{"compound": "cyclo[C(CHCH₃)CHCHCHCH](a) → cyclo[C(CHCH₂)CHCHCHCH](a) + H(a) step on a RuAl(100) slab with Al termination", "method": "RPBE//rev-vdW-DF2", "remark": "not checked against measurements", "reaction energy with each species adsorbed separately [eV]": 0.48}
{"compound": "wurtzite Al0.67Sc0.33N with O on 12.5% of the anion sites and compensating vacancies on 4.17% of the cation sites", "system": "stress-free, one quasi-random Al30Sc16N42O6 cell, single domain", "method": "PBEsol", "remark": "not checked against measurements", "piezoelectric modulus e33 [C/m2]": 2.58, "piezoelectric modulus e31 [C/m2]": -0.64, "piezoelectric modulus e15 [C/m2]": -0.22, "substrate-clamped piezoelectric coefficient (e31,f) [C/m2]": -2.43}
{"compound": "HfO₂ in the monoclinic P21/c phase, Ta substituting on 3.12% of cation sites and N on 1.56% of anion sites", "system": "0 GPa, Hf₃₁TaO₆₃N quasirandom supercell, single configuration", "method": "r2SCAN+rVV10", "theoretical density [g/cm³]": 10.220, "effective phonon frequency of the polar modes [cm⁻¹]": 347}
{"compound": "amorphous SiO₂ surface bearing 4.1 OH groups per nm²", "system": "reaction O-H* + AlMe2(OiPr) → O-AlMe2* + iPrOH (AlMe2(OiPr) = isopropoxodimethylaluminium) at a full inhibitor layer of (dimethylamino)trimethylsilane (bound by SiMe3(NMe2) + H* → SiC3H9* + C2H7N; 2.8 per nm²), less one molecule per cell,, at a gas pressure of 10 Pa, in a 1.45 nm² simulation cell", "method": "transition-state theory on r2SCAN+rVV10", "remark": "not checked against measurements; from a constrained structure, not a true saddle; one patch of a glass that a learned potential made; the slab has a lower form; the true top may be higher; with estimated vibrations", "log10 of the net rate per site in s⁻¹ at 150 °C, for this reaction in the absence of competing ones": 4.4, "log10 of the net rate per site in s⁻¹ at 250 °C, for this reaction in the absence of competing ones": 4.0, "log10 of the net rate per site in s⁻¹ at 350 °C, for this reaction in the absence of competing ones": 3.2}